First-principles data

With MACE-MPA-0 (machine-learned potential), we obtain for monoclinic Ni2CuAg5Al2 (No. 6) a polycrystalline transverse sound velocity of 1.927 km/s and a Debye temperature from elastic constants of 258.3 K.